Calculated properties

At the HSE level, the orthorhombic intermetallic Rh6CuAl5 (010) surface (space group Cmmm) (6.3 Å film) shows a calculated E_gap of 0.00 eV. According to GGA-PBEsol, the tetragonal intermetallic MgSc2Au2 (100) surface (space group P4/mbm) (7.6 Å film) has a calculated E_gap of 0.00 eV. According to HSE, the (100) surface of Pd2Ni (space group C2/m) (9.8 Å film) has a calculated E_gap of 0.00 eV. At the r²SCAN level, monoclinic intermetallic Ru4NiAl5 (space group C2/m) shows a calculated E_gap of 0.00 eV. According to HSE, a (110) film of Y2ZnIn (about 8 Å thick, with Cd for the outermost In) has a calculated E_gap of 0.00 eV. At the WC level, the hexagonal intermetallic ZrZn3 (0001) surface (space group P63/mmc) (10.8 Å film) shows a calculated E_gap of 0.00 eV. At the WC level, tetragonal intermetallic AuAl8 (space group I4/mmm) shows a calculated E_gap of 0.00 eV. According to HSE, AgAuIn2O4 (space group P2/m) has a calculated E_gap of 1.40 eV.